DFT results

## CoIrNi2Si8 [R-3m]
MACE-MPA-0 (machine-learned potential) results
E_f: -0.4 eV per atom

## SnSSe [P3m1], sheet, 2 layers
LDA (VWN) results
theoretical direct band gap: 1.024 eV

## Pd, (111) surface, film thickness 17.9 Å
WC results
remark: doubtful: it includes the strain energy of another functional's geometry
surface formation energy: 1.6 J m⁻²
experimental value: Pd (fcc, Fm-3m): mean surface energy 2.1 J/m²

## cotunnite-type BaI2, (001) surface, film thickness 16.3 Å
HSE06@PBE results
conduction band minimum below the vacuum level: 2.0 eV

## Ta2NbRu3 [P4/mmm], (110) surface, 8.7 Å film
SevenNet-l3i5 (machine-learned potential) results
surface formation energy: 1.8 J m⁻²

## BaSi (barium silicide) [Cmcm], (001) surface, film thickness 22.5 Å
GGA-PBE results
density of states at the Fermi level: 0.291 states/eV per atom

## NbW2CrP2 (niobium tungsten chromium phosphide) [P4mm], (110) surface, film thickness 9.0 Å
PBE+rVV10L results
remark: doubtful: it includes the strain energy of another functional's geometry
surface formation energy: 2.0 J m⁻²

## FeNbSe4 (iron niobium selenide) [Cm], free-standing 2D crystal, 2-layer
GGA-PBEsol results
remark: doubtful
WF: 4.8 eV

## TaTe4 (tantalum telluride) [P4/mcc]
r²SCAN results
E_f: -0.3 eV per atom

## Cr2In [I4/mmm], (110) surface, 6.4 Å film
r²SCAN results
mean nearest-neighbor separation: 2.413 Å
slab thickness between the outermost nuclei: 5.021 Å
minimum nearest-neighbour distance: 2.210 Å

## ordered Ga0.4Al0.6P [Cm], (010) surface, film thickness 3.9 Å
LDA results
ionization potential (IP): 6.1 eV

## FeCoB (iron cobalt boride) [Fmmm], neutral V_B, periodic cell with 36 atoms
GGA-PBEsol results
average outward displacement of the defect's nearest neighbors: -0.014 Å
max. displacement of host atoms: 0.040 Å

## NiCuSe2S2 [P2/m], (110) surface, film thickness 8.7 Å
LDA results
D(E) averaged from about 0.2 eV below to about 0.2 eV above EF: 0.595 states/eV per atom

## HfTe2 [P-3m1], sheet, 1 layer
PBE+D3(BJ) results
WF: 4.7 eV

## Sb4SeSTe4, free-standing 2D crystal
GGA-PBE results
remark: doubtful: it includes the strain energy of another functional's geometry
mixing energy relative to isostructural Sb2SeTe2 and Sb2STe2 sheets: -0.653 meV/atom

## ordered Si0.375Ge0.625 [P-43m]
PET-OMat-S (machine-learned potential) results
E_f: 0.0 eV per atom